{"compound": "YCoRh2C (yttrium cobalt rhodium carbide)", "space_group": "P4/mmm", "method": "r²SCAN", "N(E_F) [per eV per atom]": 0.30}